Simulation summary

Compound; System; Theory; Remark; Result
Zr2Al2O7 (amorphous); reaction Al-O + H2 → Al-H + H-O of one molecule with one Al-O bond, at one 2.08 Å bond picked as typical, with the attacked Al bonded to 5 O, and the leaving O to 2 Al and 2 Zr at angles of 91°, 94° and 109° to the bond, with the molecule beside it, before it reacts; r2SCAN+rVV10; a learned potential made the glass; "net charge on the attacked Al by Bader partitioning 2.47 e; Bader charge on the leaving O atom -1.44 e; net atomic charge of the molecule's attacking H from Bader analysis -0.04 e; q_Bader(transferred H) 0.00 e"
LaAlO3 (amorphous); reaction Al-O + H2O → Al-OH + H-O of one molecule with one Al-O bond, at one 1.71 Å bond picked for a low transition state, with the attacked Al bonded to 4 O, and the leaving O to 1 Al and 2 La at angles of 128° and 130° to the bond, before the molecule comes; r2SCAN+rVV10; a learned potential made the glass; "net charge on the attacked Al by Bader partitioning 2.46 e; Bader charge on the leaving O atom -1.54 e"
amorphous Al3O3N; reaction Al-N + HCl → Al-Cl + H-N of one molecule with one Al-N bond, at one 1.84 Å bond picked as typical, with the attacked Al bonded to 1 O and 3 N, and the leaving N to 4 Al at angles of 102°, 107° and 118° to the bond, in the product; r2SCAN+rVV10; "a learned potential made the glass; other bonds change too; the molecule falls apart with no barrier; the attacked bond doesn't fully break"; "net charge on the attacked Al by Bader partitioning 2.43 e; Bader charge on the leaving N atom -2.02 e; Bader charge of the molecule-derived Cl -0.87 e; q_Bader(transferred H) 0.41 e"
Al2SiO5 (amorphous); reaction Al-O + HCl → Al-Cl + H-O of one molecule with one Al-O bond, at one 1.92 Å bond picked for a low transition state, with the attacked Al bonded to 5 O, and the leaving O to 3 Al at angles of 124° and 127° to the bond, with the molecule beside it, before it reacts; r2SCAN+rVV10; a learned potential made the glass; "net charge on the attacked Al by Bader partitioning 2.51 e; Bader charge on the leaving O atom -1.66 e; Bader charge of the molecule-derived Cl -0.44 e; q_Bader(transferred H) 0.41 e"